DFT results

crystal, symmetry, method, remark, ω_max(Γ) [1/cm]
Sc4YN5, Immm, PET-OMAD-S (machine-learned potential), without LO-TO splitting, 645
Mg₃Ti₂, R3̄m, r2SCAN meta-GGA, without LO-TO splitting, 305
ZnHg4Se2Te3, I-4m2, r2SCAN meta-GGA, without LO-TO splitting, 177
BPt₂, Pnnm, PET-OMat-S (machine-learned potential), without LO-TO splitting, 595